Compound; Case; Functional; Remark; O 1s core ionization energy (relative to the vacuum level of the surface with no adsorbate, calibrated using one experimental peak) [eV]; O 1s chemical shift referenced to the substrate's own O 1s line [eV]; Initial-state component of the O 1s binding energy shift with respect to the substrate line [eV]; O 1s final-state shift vs. the substrate line [eV]
α-cristobalite SiO2(101) with 4.9 single silanols per nm²; "surface O atom (bonded to H and Si, and to Cu of the adsorbate; level with the adsorbate-free surface's top heavy atom) beside the adsorbed product of the step O-H* + Cu(dmap)2 → O-Cu(dmap)* + Hdmap (dmap = 1-dimethylamino-2-propoxo), coverage 0.61 per nm²"; r2SCAN ΔSCF on r2SCAN+rVV10 geometries; "its lab check passed, but had no case like this; the product may have lower forms"; 538.89; 0.92; 0.86; 0.06